We ran r²SCAN+rVV10 on F1 O4 S1 Sb1 in No. 2 and found that its calculated minimum direct energy gap is 4.57 eV. When Ga2 Ge4 O14 Sr3 in No. 150 is calculated with r2SCAN, the enthalpy of formation is -2.34 eV per atom. When Cl2 Yb1 in No. 58 is calculated with r2SCAN, the magnetization M is 0.00 Bohr magnetons per atom. We ran Boltzmann equation in r²SCAN on Be1 Li2 O2 in No. 60 (temperature: 300) and found that its lattice thermal conductivity (κ_xx + κ_yy + κ_zz)/3 at 300 K in r2SCAN is 7.51 W/mK, its r2SCAN BTE phonon thermal conductivity κ_ph in the direction of poorest heat conduction at 300 K is 6.38 W/mK, its max-to-min anisotropy ratio of the phonon thermal conductivity at 300 K from r²SCAN BTE calculations is 1.44 and its relative coherence contribution to the lattice thermal conductivity at 300 K (BTE, r2SCAN) is 13 %.